First-principles data

With r2SCAN+rVV10//rev-vdW-DF2, we obtain for HCOOH* → COOH* + H* on Ru(0001) with 1.3 chd per nm² (1.59 nm² cell, chd: 1,3-cyclohexadiene) (remark: the same calculation in rev-vdW-DF2 missed its lab check on clean surfaces' barriers; the search may have missed a lower arrangement of the layer) an activation barrier from the adsorbed reactant of 0.02 eV and a reverse activation barrier from the separately adsorbed products of 0.93 eV.
Calculations on the vacancy-Si pair (Va_O–Si_Al) in rhombohedral lanthanum aluminium oxide (R3̄c, rhombohedral) (in its lowest form at each charge) with hybrid DFT (HSE06) (remark: rough, as the host's stress is far from linear; the pair may not be bound; the supercell may bias an open shell's anisotropy; not checked against measurements) yield a slope of the formation energy with tensile biaxial strain in the (001) plane (charge +2, Fermi level at the valence band top) of 85 meV/%, a slope of the formation energy with tensile strain under uniaxial stress along [100] (charge +2, Fermi level at the valence band top, minimum over orientations) of -13 meV/% and a slope of the formation energy with tensile strain under uniaxial stress along [100] (charge +2, Fermi level at the valence band top, maximum over orientations) of 36 meV/%.
Calculations on a vacant C site next to vanadium on the Si site in 4H-carborundum (4H polytype, charge +1, spin 1, on the hexagonal site of C and the hexagonal site of Si, about C3v symmetry, nucleus: Si with 4 C at 1.88 to 1.89 Å, 3.28 Å from the atom with the most spin, mean of 3 alike) with hybrid DFT (HSE06) (remark: the isotropic part lacks core polarization) yield an isotropic ²⁹Si hyperfine coupling a of -8.71 MHz and an axial ²⁹Si hyperfine coupling b (A∥ = a + 2b) of -0.78 MHz.
Calculations on the S-N pair (S_O–N_O) in wurtzite zinc monoxide (P6₃mc, hexagonal) (in its lowest form at each charge) with DD-r2SCAN (remark: not checked against measurements) yield a lowest principal value of the elastic dipole (positive if it expands the crystal) (charge +1, Fermi level at the valence band top) of 5.7 eV, a middle principal value of the elastic dipole (positive if it expands the crystal) (charge +1, Fermi level at the valence band top) of 18.0 eV and a highest principal value of the elastic dipole (positive if it expands the crystal) (charge +1, Fermi level at the valence band top) of 19.1 eV.
Calculations on GB diffusion of Zn in bcc Mo (along the Σ5(310)[001] STGB) with RPBE (remark: the same calculation in r2SCAN missed its lab check) yield a segregation energy from its most stable site in bulk Mo (negative if bound) of -0.30 eV.
With DFT (r2SCAN), we obtain for platinum monosilicide (PtSi) (Pnma, orthorhombic) (MnP-type structure, axes b < a < c, in tension along [100], other stresses relaxed) (remark: in r2SCAN the structure is unstable, or nearly so, even before it's strained) a distance between the Pt-Pt neighbours that the load stretches most (at 11.5% tensile strain) of 3.190 Å, a distance between the Pt-Pt neighbours that the load stretches most (at 12.5% tensile strain) of 3.219 Å, a distance between the Pt-Pt neighbours that the load stretches most (at 13.8% tensile strain) of 3.253 Å and a distance between the Pt-Pt neighbours that the load stretches most (at 15% tensile strain) of 3.288 Å.
Calculations on the Na-C pair (Naᵢ–C_Si) in low quartz (silicon(IV) oxide) (charge 0, spin 1/2, about C1 symmetry, nucleus: Na with 6 O at 2.10 to 2.77 Å, part of the defect, 2.91 Å from the atom with the most spin) with hybrid DFT (HSE06) yield a quadrupole coupling eQVzz/h of ²³Na of -6.61 MHz, a field-gradient asymmetry η of 0.51, a net spin on the atom (in its Voronoi cell) of 0.005 electrons and a net s spin on the atom (in its PAW sphere) of 0.001 electrons.
Calculations on vanadium on the Hf site in monoclinic hafnium(IV) oxide (P2₁/c, monoclinic) (charge 0, spin 1/2, about C1 symmetry, nucleus: Hf with 7 O at 2.03 to 2.26 Å, 3.19 Å from the atom with the most spin) with PBEsol on HSE06 geometries (remark: hardly checked against measurements for such a metal; the isotropic part lacks core polarization) yield an isotropic ¹⁷⁷Hf hyperfine coupling a of 11.0 MHz and an axial ¹⁷⁷Hf hyperfine coupling b (A∥ = a + 2b) of 0.49 MHz.
With LAK on r2SCAN geometries, we obtain for an In atom (bonded to 6 O and 1 H; to 6 O without the defect; 2.07 Å from the defect) at an O vacancy holding two H (charge 0; as two H on metals; the missing O was bonded to 1 In and 2 Zn; nearest metals Zn at 2.0 Å, In at 2.0 Å, Zn at 2.3 Å, In at 3.2 Å and Ga at 3.5 Å) in amorphous oxide with a metal composition of In:Ga:Zn = 3:1:2 (remark: such values missed their lab check, which had only other elements; a learned potential made the glass) a quadrupole coupling C_Q of ¹¹⁵In of -278 MHz.
With r2SCAN ΔSCF, we obtain for an O atom (neighbours Ga at 1.82 Å (which has 4 O), Ga at 1.89 Å (5 O), Ga at 1.99 Å (5 O); 2.56 Å from the defect) at interstitial H (charge -1; as H on metal; nearest metals Ga at 1.5 Å, Ga at 2.5 Å, Ga at 3.0 Å, Ga at 3.1 Å and Ga at 3.3 Å) in amorphous indium gallium oxide with an atomic In:Ga ratio of 1:2 (remark: not checked against measurements; a learned potential made the glass; usually not the lowest form at this charge; without the cell's charged background, about 0.2 eV higher per unit of positive charge) a core-level O 1s binding-energy shift (relative to its element's mean in the defect-free film) of -0.27 eV.
With DFT-PBEsol, we obtain for the band of the Si-N stretch of NH2 bonded to Hf and Si (one mode per cell) at the reacting site after the step N-H* + Hf(NEtMe)4 → N-Hf(NEtMe)3* + HNEtMe on β-Si₃N₄(0001) (NH₂: 6.0 nm⁻², NH: 6.0 nm⁻²) (1.5 nm² cell) (remark: the product may have lower forms) a mean length of the stretching bonds of 1.764 Å.
Calculations on MoO₂I_ads → MoOI_ads + O_ads on silicon-terminated Mo₅Si₃(110) with r2SCAN+rVV10//rev-vdW-DF2 (remark: this method puts whole depositions too far uphill) yield a reaction energy (each species adsorbed separately) of -0.48 eV.
With HSE06-D3(BJ)//r2SCAN+rVV10, we obtain for the etch step CH2F2(g) → CH2F (on 1 As) + F (on 1 Ga) (CH2F2 breaking its C-F bond) on bare In₀.₅Ga₀.₅As(110) slab (1.46 nm² cell) (remark: not checked against measurements; the alloy is an ordered stand-in) an adsorption energy before reaction (negative if bound) of -0.36 eV and a reaction energy (from the separated reactants to the product) of -0.92 eV.
With ωB97M-V/SMD//B3LYP-D4 with 12 explicit outer waters plus a DLPNO-CCSD(T) correction found without them, we obtain for [Ge(C₂O₄)(OH)₄]²⁻(aq) + C₂H₂O₄(aq) ⇌ [Ge(C₂O₄)₂(OH)₂]²⁻(aq) + 2 H₂O (ligand, in any protonation state: oxalate) (remark: not checked against measurements, and ωB97M-V/SMD's mean absolute error on binding constants is 2.5 log units) a log10 of the equilibrium constant at 25 °C of 12.4.
With ωB97M-V/SMD//B3LYP-D4, we obtain for intermediate 1 for Si-N scission in SiF₃-N(SiH₃)₂ (Si3N4 cluster model) by aqueous HF₂⁻ (4 further explicit waters, etchant at 1 mol/L, associative path; at this point: adduct) a Si-N Wiberg bond order (bond to the leaving group) of 0.75, an intrinsic atomic orbital charge on the central Si of 1.98 e and an intrinsic atomic orbital charge on the leaving N of -1.33 e.
With PBE0-D3(BJ)//ωB97X-D3(BJ), we obtain for the gas-phase dissociative ionization e⁻ + PCl2(SMe) → PCl2 + SMe⁺ (rearranged) + 2 e⁻ (remark: not checked against measurements) a thermochemical threshold energy at 0 K of 10.62 eV.